Computed values

formula, space group, theory, remark, bulk resistivity at room temperature [μΩ-cm]
tetragonal LaCoBN, P4/nmm, DFT-PBEsol, -, 27
tetragonal Sc3Ru2Ni, P4/mmm, DFT (r2SCAN), -, 7
SrMgCu2Zn2, P-3m1, DFT-PBEsol, -, 8
tetragonal Ru4Zn2GaGe, P4/mmm, DFT-PBEsol, -, 14
PtAuNi2Si2, P3m1, DFT (r2SCAN), -, 16
NbTiB4, P6/mmm, DFT-PBEsol, -, 5
orthorhombic NbW2Mo3, Amm2, DFT-PBEsol, -, 5
hexagonal Sc3RuAl3Sn2, P-62m, DFT (r2SCAN), doubtful, 74
hexagonal Au3Zn, P-6m2, DFT-PBEsol, -, 8
hexagonal Ti4GeC2P, P-6m2, DFT (r2SCAN), -, 22
orthorhombic Ta4W3Al, Pmmm, DFT (r2SCAN), -, 21
orthorhombic IrGe2, Pnnm, DFT-PBEsol, -, 28
hexagonal SrCu3Si2, P6/mmm, DFT (r2SCAN), -, 19
Hf3ZrPd2, P4mm, DFT-PBEsol, -, 18
SrNiSi2, R-3m, DFT-PBEsol, -, 15
hexagonal TaZrCN, P6_3mc, DFT-PBEsol, -, 28